Calculated properties

SnSi7C8 (space group R3m) (under biaxial strain of +1% in the (0001) plane) was studied in r2SCAN, where its hole conductivity effective mass (directional harmonic mean) equals 0.610 m_0, its strain energy per atom equals 3.664 meV atom⁻¹ and its average in-plane normal stress (+ tensile, − compressive) equals 5.350 GPa. Within WC, Na2PbSiSe4 (space group I-42m) is found to have a hole conductivity effective mass (directional harmonic mean) of 0.674 m_0. Within LDA, CH3Cl3Sn (space group Pnma) (at 6 GPa) is found to have a hole conductivity effective mass (directional harmonic mean) of 1.306 m_0. Within optB88-vdW, tetragonal lead(II,IV) oxide (uniaxial [110] strain of -3.6%) is found to have a hole conductivity effective mass (directional harmonic mean) of 1.033 m_0. Na2LaSbTe3S (space group Pm) was studied in rVV10, where its hole conductivity effective mass (directional harmonic mean) equals 0.497 m_0. SnGe3Se3Te (space group Pm) (under biaxial strain of -1.2% in the (001) plane) was studied in rev-vdW-DF2 (remark: doubtful: the gap is so narrow that the bands may be inverted), where its hole conductivity effective mass (directional harmonic mean) equals 0.323 m_0. C18H10Cl2O2S2 (space group P-1) (uniaxial [100] strain of +0.75%) was studied in r2SCAN, where its hole conductivity effective mass (directional harmonic mean) equals 5.805 m_0. Within mBJ, CsIO3 (cesium iodate) (space group R3m) is found to have a hole conductivity effective mass (directional harmonic mean) of 1.201 m_0.